Calculated properties

Formula  Space group  Functional  Remark  ΔH$_{f}$ [eV atom⁻¹]
Li$_{2}$CdSi  F$\bar{4}$3m  WC  -  -0.24
V8CrMo  C2/m  HSE06 hybrid DFT  doubtful: it relaxed to a cell whose proportions differ from the given one's by over 8%  0.04
CdMg4S3Te2  Imm2  r2SCAN meta-GGA  -  -1.23
CSi$_{7}$  R$\bar{3}$m  vdW-DF2  doubtful: it includes the strain energy of another functional's geometry  0.39
HfSeHBr  R3m  RPA@r2SCAN  -  -1.24
FeCoF6  R-3  r2SCAN+rVV10  -  -2.41
UMn$_{2}$  Cmcm  r2SCAN meta-GGA  -  0.27
TaVAl$_{6}$  Amm2  r2SCAN meta-GGA  -  -0.35
Mg$_{4}$ZnCdSe$_{6}$  C2  r2SCAN meta-GGA  -  -1.15
La$_{2}$SbSe  Fd$\bar{3}$m  PET-OMat-S (machine-learned potential)  -  -1.64
HfSnPt$_{2}$S$_{8}$  P2/m  rev-vdW-DF2  -  -0.77
CoPt$_{3}$Ti$_{3}$Al  C222  r2SCAN meta-GGA  doubtful: it includes the strain energy of another functional's geometry  -0.79
GeBi$_{2}$Sb$_{2}$S$_{7}$  P3m1  r2SCAN+rVV10  -  -0.35
Ba$_{5}$TaSb$_{3}$O$_{15}$  P3m1  MACE-MPA-0 (machine-learned potential)  -  -2.44
NiCu$_{4}$Ag$_{4}$  I4/mmm  DFT (PBEsol)  -  0.13
Ti$_{2}$Pd$_{2}$GaSb  Ama2  HSE06 hybrid DFT  -  -0.73